First-principles data

At the HISS level, H interstitial near the amorphous ZrO₂/amorphous SiO₂ interface (4.6 Å into the amorphous ZrO2 from interface 1, bonded to 1 O at charge +1, bonded to 3 Zr at charge -1) (remark: one site in one model; its depth differs with its charge; the same calculation in HSE06 missed its lab check) shows a transition level above valence band of amorphous ZrO2 (+1/-1) of 4.59 eV.
At the r²SCAN+rVV10 level, wurtzite ZnO with Na on 16.7% of the cation sites and Ga on 16.7% of the cation sites (stress-free, one quasi-random Zn32Na8Ga8O48 cell) shows an effective coordination number of Zn of 3.8, a mean bond length of Zn of 1.961 Å, an effective coordination number of Na of 3.9, a mean bond length of Na of 2.192 Å, an effective coordination number of Ga of 3.9 and a mean bond length of Ga of 1.862 Å.
According to r²SCAN-D4/SMD//B3LYP-D4, the aqueous cleavage of the Si-Si bond of SiF-Si across the dimer of a nine-atom cage cut from Si(100) and capped with H (a cluster model of silicon) by F⁻ (3 further explicit waters, etchant at 1 mol/L, associative path) (remark: this method missed its lab check; no saddle was found, so a constrained structure stands in for it) has a Gibbs energy of the second transition state relative to the separated reactants (Si-Si breaks, 25 °C) of 32.7 kJ/mol and a Gibbs energy of the third transition state relative to the separated reactants (Si-O forms, 25 °C) of 32.8 kJ/mol.
At the rev-vdW-DF2 level, the band of the N-C stretch of CH3 bonded to N (mixed with the rock of CH3 bonded to C; the lower in wavenumber of 2 such; 2 modes per cell) at the reacting site after the step Hf(NEtMe)4 → Hf(NEtMe)3* + NEtMe* on pristine Si(100) in the p(2×2) asymmetric-dimer structure (1.2 nm² cell) (remark: the product may have lower forms) shows a mean length of the stretching bonds of 1.472 Å.
According to r²SCAN on r²SCAN+rVV10 geometries, a surface Ru atom (bonded to 6 Al and 4 Ru, and to 2 C of the adsorbate; 0.2 Å above the adsorbate-free surface's top heavy atom) beside reacted tricarbonyl(2,3-dimethylbutadiene)ruthenium (split into C8H10O2Ru (on Al and Ru) and CO (on Ru)) on clean RuAl(110) (coverage 1.00 per nm²) (remark: other products may be lower) has a Bader charge of Ru (ground state) of -0.89 e and a Bader charge of Ru (with the core hole, counting its charge) of -0.92 e.
According to ωB97M(2)//PBE0-D3(BJ), the gas-phase reaction MoCpEt(CO)3 + NH3 → MoEt(NH2)(CO)3 + CpH (remark: not checked against measurements; the saddle lies below the separated products; the barrier from the reactants' complex may be much higher) has an activation enthalpy at 298 K (one step, from separated reactants) of 200.7 kJ/mol.
At the PW6B95-D3(BJ)//ωB97X-D3(BJ) level, gas-phase abstraction from InCl₃ by atomic hydrogen to form InCl₂ and HCl shows a reaction enthalpy at 298 K of -78.3 kJ/mol.
According to rev-vdW-DF2, a (101̄0)-oriented surface of VSi₂ in P6₂22, hexagonal (outer planes as cut: V2/Si/Si2/V at depths of 0.0/0.7/1.3/2.0 Å) (remark: not checked against measurements) has a surface energy (at mid-range chemical potentials) of 3.38 J/m2, a surface energy (Si-poor limit) of 3.21 J/m2 and a surface energy (Si-rich limit) of 3.55 J/m2.
At the vdW-DF2 level, AlHMe2 adsorbed on bare Mo(110) (coverage 0.89 per nm², reacted: split into AlCH3 (on Mo), H (on Mo) and CH3 (on Mo), 1 Al-H and 1 Al-C bonds opened) (remark: the same calculation in r2SCAN+rVV10 missed its lab check; counts from the monomer, though the vapour can be largely dimers; other products may be lower) shows a reactive adsorption energy from the gas (negative if exothermic) of -2.06 eV.
According to r2SCAN, a rhenium-for-silicon substitution (Re(Si)) in β-Si₃N₄ in P6₃/m, hexagonal (net spin 1 μB at charge +2 and 2 μB at charge +1) (remark: such barriers missed their lab check, and real ones can be far lower) has a classical capture barrier from the configuration-coordinate curves (hole capture at charge +1) of 0.05 eV and a Marcus capture barrier (hole capture at charge +1) of 0.05 eV.
At the HSE06 ΔSCF on r²SCAN+rVV10 geometries level, an S atom (in SH; bonded to H, and to Zr of the surface) of reacted H2S (split into SH (on Zr) and H (on O)) on bare monoclinic ZrO2(-111) (coverage 0.75 per nm²) (remark: its lab check passed, but had no case like this; other products may be lower) shows a core-level S 2p3/2 binding energy (from the vacuum level of the adsorbate-free surface, calibrated to one measured line) of 166.64 eV.
At the PBE0-D3(BJ)//ωB97X-D3(BJ) level, the gas-phase dissociative ionization e⁻ + CF3C≡CH → CF2CCH + F⁺ + 2 e⁻ (parent molecule: 3,3,3-trifluoropropyne) shows a thermochemical threshold energy at 0 K of 22.14 eV.